DFT results

ωB97X-D3(BJ) gives gaseous MgBr(OH)⁺ (doublet, cation of: bromo(hydroxo)magnesium) a Mg–Br distance of 2.360 Å, a Mg–O distance of 1.815 Å and a bond angle ∠(Br–Mg–O) of 77 °.
PBE0-D3(BJ) gives gaseous MgBr2 a Mg-L bond length (L bound through Br) of 2.314 Å, an IAO atomic charge at the Mg center of 1.53 e and a QTAIM atomic charge q(Mg) at the central atom of 1.66 e.
ωB97X-D3(BJ) predicts that gaseous MgBr(NH2) (name: amidobromomagnesium) has a Mg–Br distance of 2.326 Å, a Mg–N distance of 1.878 Å and a bond angle ∠(Br–Mg–N) of 180 °.